formula, space group, theory, E_f [eV per atom], experiment
B1 indium mononitride, -, DFT-r2SCAN, 0.07, InN (P63mc): formation enthalpy = -4.8 kcal/mol (298 K)
CsTa3WSi8N16, P-6m2, DFT-r2SCAN, -1.21, -
monoclinic Mg₂HgAl₂Se₆, #5, DFT-r2SCAN, -1.04, -
orthorhombic ordered Sb₂Se₁.₅S₁.₅, #26, r2SCAN+rVV10, -0.30, -